First-principles data

LDA on r2SCAN geometries run on SiC (space group P63mc), (0001) SF with the Zhdanov sequence (2,3), 6H polytype, Zhdanov numbers counted towards the Si face finished: step in an electron's potential energy across the fault (going towards the cation face) = 0.044 eV